An O atom (bonded to 2 Si of the surface; one of 2 alike) of reacted RuO4 (split into HORu (with H from the slab, on C) and 3 × O (on Si)) on silicon (111) surface with one CH3 bonded to every outermost atom (adsorbed at a surface density of 0.87 × 10¹⁴ per cm²) was studied in r2SCAN+rVV10 (remark: other products may be lower), where its shortest bond length O-Si (to the surface) equals 1.60 Å, its longest bond length O-Si (to the surface) equals 1.66 Å and its height above the adsorbate-free surface's top heavy atom equals -2.4 Å.

An ordered monolayer of the alkyne C20H38 (R-C≡CH → RCC* + ½ H2, R = octadecyl) on bare Al(111) (4.84 molecules per nm², 1 per cell) was studied in BEEF-vdW on rev-vdW-DF2 geometries (remark: not checked against measurements), where its work function of the uncoated surface equals 4.32 eV.

Within PBE0-D4//rev-vdW-DF2, solid Fe(C10H14O2)(CO)3 (C10H14O2 has SMILES CC(=O)OC1=CC(C)(C)CC=C1) (2 formula units per primitive cell of the P-1 molecular crystal) (remark: the same calculation in rev-vdW-DF2 missed its lab check on differences between like compounds) is found to have a static sublimation energy (no vibrations) of 91.9 kJ/mol, a sublimation enthalpy at 298 K of 86.6 kJ/mol and a D4 dispersion part of the static sublimation energy of 99.2 kJ/mol.

Within PBEsol on r2SCAN geometries, Ge substituting for Zr in amorphous ZrB2 (average over sites) (remark: not checked against measurements; a learned potential made the glass; some hops end in hardly any well; sites were chosen for an easy hop of the host's atom) is found to have a barrier to hop into a neighbouring Zr vacancy of 0.49 eV.

vacancy-compensated Y-doped Hf0.5Zr0.5O2 in the antipolar Pbca structure, 12.5% Y on cation sites, 3.12% V_O on O sites (in-plane cell vectors of the polar phase's (111) plane scaled by +2% biaxial strain, own orientation of lowest energy, one special quasi-random Hf14Zr14Y4O62 cell) was studied in DFT-PBEsol (remark: not checked against measurements; the polar phase is strongly distorted), where its energy relative to the polar Pca21 film equals -7.6 meV per formula unit.

An O atom (bonded to 2 Ga and 1 Zn; 2.80 Å from the defect) at interstitial H (charge +1; as a hydroxyl; nearest metals Ga at 2.3 Å, Zn at 2.4 Å, Zn at 2.4 Å, Ga at 2.7 Å and Zn at 2.7 Å) in a-In–Ga–Zn–O with cation ratio In:Ga:Zn = 1:3:2 was studied in DFT (r2SCAN) (remark: such values missed their lab check; a learned potential made the glass), where its quadrupole coupling C_Q of ¹⁷O equals 6.35 MHz and its field-gradient asymmetry η equals 0.64.

An interstitial B atom in silicon carbodiimide nitride (space group Aea2, No. 41) (chemical potentials referenced to the elemental phases) was studied in rev-vdW-DF2 with HSE06 band edges (remark: a lower state may be missing; not checked against measurements), where its formation energy with Fermi level in mid gap equals 2.03 eV and its most stable charge with Fermi level in mid gap equals 1 e.

An O atom (bonded to 3 In and 1 Ga; 3.46 Å from the defect) at an O vacancy holding two H (charge +2; as one H on metal and a hydroxyl; the missing O was bonded to 3 In and 1 Ga; nearest metals Ga at 2.0 Å, In at 2.1 Å, In at 2.2 Å, In at 2.4 Å and In at 3.6 Å) in amorphous In-Ga oxide (In:Ga = 3:1) was studied in HSE06 on r2SCAN geometries (remark: such values missed their lab check; a learned potential made the glass), where its quadrupole coupling C_Q of ¹⁷O equals 2.73 MHz.

Within r2SCAN+rVV10//rev-vdW-DF2, NO/η2-CuAl(001) (Al/Cu-terminated, b < c < a setting) (A = 1.23 nm²) (remark: not checked against measurements) is found to have a mean adsorption energy per adsorbate (negative if bound) (0.8 per nm²) of -2.60 eV.

Within DFT-PBEsol, a (100) superlattice of anatase TiO2 and SiO2 (2 and 1 cation planes in turn, stress-free, space group P1, the ideal anatase cell's axes) (remark: the same calculation in PBEsol on the r2SCAN+rVV10 structure missed its lab check) is found to have an optical permittivity along a of 5.41, an optical permittivity along b of 5.50 and an optical permittivity along c of 5.11.

Within r2SCAN+rVV10, the reaction SiH4(g) → SiH3* + H* (dissociative adsorption; SiH3 goes to the P atom and H to the In atom) at two top atoms that face each other across a trough (bare In and bare P) on clean InP(110) (1.47 nm² cell) is found to have a length of the new Si-P bond in the product of 2.25 Å and a length of the new H-In bond in the product of 1.74 Å.

Within r2SCAN ΔSCF on r2SCAN+rVV10 geometries, a Cl atom (in C2H6ClSi; bonded to Si, and to Ir of the surface) of reacted SiMe2Cl2 (split into C2H6ClSi (on Ir and O) and Cl (on Ir)) on O-covered Ir(111) (0.25 ML, fcc sites, 2×2) (adsorbed at a surface density of 0.98 × 10¹⁴ per cm²) (remark: its lab check passed, but had no case like this; other products may be lower) is found to have a core-level Cl 2p3/2 binding energy (from the Fermi level, calibrated to one measured line) of 199.00 eV.

Within r2SCAN+rVV10, the reaction O-H* + VCl4 → O-VCl3* + HCl (first ligand exchange) on hydroxylated m-HfO2(-111) with 2.3 terminal and 2.3 bridging OH groups per nm² (surface supercell of 1.31 nm²) (remark: not checked against measurements) is found to have a reaction energy (from the separated reactants to the separated products, at the best site found) of -2.05 eV.

Within r2SCAN+rVV10, the band of the symmetric Si-O stretch of O bonded to C and Si (mixed with the Si-C stretch of CH2 bonded to C and Si; skeletal bend at Si bonded to C, N and two O; the higher in wavenumber of 2 such; one mode per cell) at the reacting site after the step N-H* + Si(nPr)(OMe)3 → N-Si(nPr)(OMe)2* + MeOH on β-phase Si3N4 (0001) surface with areal densities of 6.0 NH2/nm² and 6.0 NH/nm² (simulation cell of 1.5 nm²) (remark: such values missed their lab check in r2SCAN+rVV10; the product may have lower forms) is found to have a harmonic wavenumber of 768 cm-1 and a harmonic wavenumber with D in place of H of 708 cm-1.

Within rev-vdW-DF2, the elementary step CH3CH(CH3)OH* ⟶ CH3CH(CH2)OH* + H* on a Ru(0001) surface precovered with 1,5-cyclooctadiene at 1.3 nm⁻² (1.59 nm² cell, cod: 1,5-cyclooctadiene) (remark: this method missed its lab check on clean surfaces' barriers; the clean surface's cell may differ in width) is found to have an energy of the transition state less that on the clean surface, both relative to the gas of 0.29 eV.

Within r2SCAN+rVV10, one Ar atom in amorphous Si44O66 (SiOₓ, x = 1.5) (lowest-energy site in one cell, centered 3.36 Å from the nearest atom of the pristine glass, shortest contact Ar–O 3.38 Å) (remark: not checked against measurements; the glass is a bond-switching model) is found to have a solution energy (from the free gas, negative if bound) of -0.31 eV and a zero-point correction to the solution energy of 0.01 eV.